Simulation summary

Within HISS, an O vacancy with added 2 H near the interface of amorphous ZrO2 on amorphous Al2O3 (0.1 Å into the amorphous Al2O3 from interface 1) (remark: one site in one model; a metastable level in HSE06; the passivant doesn't stay bonded at the defect; the defect moves or rebonds away from this site; its depth differs with its charge; the same calculation in HSE06 missed its lab check) is found to have a transition level above valence band of amorphous ZrO2 (+4/+3) of 4.59 eV.
Within DFT (r2SCAN), H-decorated O vacancy near the interface of amorphous ZrO2 on amorphous SiO2 (0.3 Å into the amorphous ZrO2 from interface 1) (remark: one site in one model; the glass itself may hold the carrier; includes a wider rearrangement of the stack; its depth differs with its charge; the same calculation in HSE06 missed its lab check) is found to have a transition level above valence band of amorphous ZrO2 (+1/-1) of 3.25 eV.